Computed values

r2SCAN gives ordered Mg<sub>0.2</sub>Zn<sub>0.8</sub>S (space group I-4, No. 82) an E<sub>form</sub> of -1.11 eV per atom.
r2SCAN predicts that the (012) surface plane of SrAl<sub>2</sub>SiO<sub>3</sub>N<sub>2</sub> (space group P2<sub>1</sub>2<sub>1</sub>2<sub>1</sub>, No. 19) has a surface energy per unit area of 1.73 J/m2.
r2SCAN predicts that the (100) surface plane of BaSr<sub>4</sub>Ti<sub>5</sub>O<sub>15</sub> (space group P4/mmm, No. 123) has a surface energy per unit area of 1.22 J/m2.
revTPSS predicts that La2Ni3Zn (space group Fmmm) has a cell volume per atom of 19.4 A^3/atom.
r2SCAN gives AgGa<sub>5</sub>Se<sub>8</sub> (space group P-42m, No. 111) a high-frequency dielectric constant ε<sub>∞</sub> (r2SCAN) of 7.16.
r2SCAN+rVV10 gives Sc12Ni6Al (space group Im-3) a calculated E<sub>g</sub> of 0.00 eV.
r2SCAN gives CuMg<sub>31</sub>O<sub>32</sub> (space group P4/mmm, No. 123) a D<sub>calc</sub> of 3.71 g/cm³, a ΔE vs. competing phases of 9 meV/atom and an energy of cohesion of 5.20 eV per atom.
r2SCAN+rVV10 predicts that the (100) surface of Cs2Au3Bi5 (space group Ibam) has a surface energy per unit area of 0.43 J/m2.
PBEsol predicts that the (001) surface plane of YRh<sub>2</sub>Ge<sub>2</sub> (space group I4/mmm, No. 139) has a surface energy per unit area of 1.36 J/m2.
r2SCAN gives V<sub>6</sub>IrGa (space group Pm-3, No. 200) an E<sub>form</sub> of -0.41 eV per atom.
r2SCAN gives the (21-30) surface plane of LiCu<sub>2</sub>Sn (space group P6<sub>3</sub>/mmc, No. 194) a surface energy per unit area of 0.97 J/m2.
r2SCAN gives Ba<sub>3</sub>Au<sub>4</sub>Ga<sub>4</sub> (space group Immm, No. 71) a D<sub>calc</sub> of 8.64 g/cm³, a ΔE vs. competing phases of 39 meV/atom, an energy of cohesion of 3.49 eV per atom and a DOS at E<sub>F</sub> of 0.62 per eV per atom.